{"formula": "interstitial Sc atom in amorphous hydrogenated silicon carbonitride, a-SiCN:H, containing 39 at.% H", "case": "charge +2, Fermi level at the gap centre, ⟨lowest-energy site⟩ averaged over the simulation cells", "xc": "PBEsol on r2SCAN geometries", "remark": "not checked against measurements; the glass is a bond-switching model; the glass settled further in some cells", "solution energy (against bulk Sc) [eV]": 1.38, "solution energy (against a free Sc atom) [eV]": -3.15}
{"formula": "pristine (001) facet of m-HfO₂", "case": "surface Hf atom (bonded to 6 O, and to O of the adsorbate; 1.1 Å below the adsorbate-free surface's top heavy atom) beside intact adsorbed EtOH, coverage = 0.95/nm2", "xc": "r2SCAN+rVV10", "remark": "the surface is metastable, as it has a lower form; at best metastable, as a reacted form is lower", "shortest bond length Hf-O [Å]": 1.99, "longest bond length Hf-O [Å]": 2.64, "bond length Hf-O (to the adsorbate) [Å]": 2.46}